Simulation summary

Within r2SCAN+rVV10, melt-quenched amorphous Ga₁₆.₆₇In₁₆.₆₇O₅₈.₃₃Zn₈.₃₃ (remark: a learned potential made the glass) is found to have a minimum thermal conductivity at 300 K (Cahill-Pohl model) of 0.93 W/(m·K), a κ_min (Cahill-Pohl, high-T limit) of 1.0 W/(m·K), a speed of sound (longitudinal) of 4.90 km s⁻¹ and a transverse sound velocity of 2.58 km s⁻¹.